With r²SCAN, we obtain for monoclinic LaPdGa2Ge (space group C2, #5) a density of states within about 0.4 eV of the Fermi level of 0.247 states/eV per atom.
Calculations on the neutral Ba vacancy (V_Ba) (site 1 of 2) in orthorhombic Ba3SiO (space group Imma, #74) (cell size N_atoms = 30) with HSE03 (remark: doubtful: the moment doesn't fit the electron count, so bands are partly filled on this k-mesh) yield a calculated gap between filled and empty levels of 0.000 eV, a net spin moment of the cell of 1.25 μB and a largest spin moment on one atom of 0.392 μB.
With HSE, we obtain for an atomically thin sheet of rhombohedral ScAlCl6 (space group R3, #146) (2 monolayers) a calculated smallest direct gap of 5.362 eV.
Experiment gives CdTe (F-43m) an ionisation energy of 5.9 eV (photoemission threshold). With GGA-PBEsol, we obtain for the (001) tetragonal CdTe surface (space group P42/mnm, #136) (d_slab = 11.5 Å) an ionization energy of 5.24 eV.
With r2SCAN+rVV10, we obtain for substitutional Si on the Al site (Si_Al) in orthorhombic Ti4Al3 (space group Cmmm, #65) (1 out of 12) a substitution energy of -0.57 eV.
With GGA-PBEsol, we obtain for a neutral Ag antisite on the Rb site (Ag_Rb) in orthorhombic RbLiAg2Br4 (space group I222, #23) (32-atom cell, chemical potentials of the pure elements) a formation energy of 3.84 eV.
With GGA-PBEsol, we obtain for the (11-20) trigonal VW3CN3 surface (space group P3m1, #156) (d_slab = 5.7 Å) a work function of 4.64 eV.
Calculations on the (100) orthorhombic Rh3In surface (space group Pmmn, #59) (d_slab = 6.8 Å) with r²SCAN yield a work function of 4.66 eV.
With GGA-PBEsol, we obtain for a (100)-oriented slab of BaAl2S4 (thickness: approx. 8 Å, indexing: ordered cell, substitution: O for outermost S) an ionization energy of 5.63 eV.
With SCAN, we obtain for a neutral Ta vacancy (next to 1 Nb and 7 W) in Ta3NbW8 (space group P3m1) (36-atom cell) a density of states within about 0.4 eV of the Fermi level of 0.512 states/eV per atom.
Calculations on monoclinic Ca6NiRhCu2 (space group Pm, #6) with PET-OMat-S (machine-learned potential) yield a transverse speed of sound in a polycrystal of 2.090 km/s and an elastic Debye temperature of 237.3 K.
Calculations on tetragonal Cs2ThI2Br4 (space group I4/mmm, #139) with HSE (remark: doubtful: the cell and its end members may not have kept one structure) yield an energy of mixing from Cs2ThI6 and Cs2ThBr6 in the Fm-3m structure of 1.522 meV/atom.